Calculated properties

low-density amorphous structure of InGaZnO4 at 5.24 grams per cubic centimetre, Ga atom (bonded to 4 O; 3.70 Å from the defect) at an O vacancy holding one H (charge +1; as H on metal; the missing O was bonded to 2 Ga and 1 Zn; nearest metals Ga at 1.7 Å, Zn at 1.8 Å, Ga at 2.8 Å, Zn at 3.4 Å and Ga at 3.7 Å) by HSE06 on r2SCAN geometries (remark: such values missed their lab check; a learned potential made the glass; the structure isn't a minimum in HSE06; includes a lasting rearrangement of the glass) => quadrupole coupling C_Q of ⁷¹Ga -17.3 MHz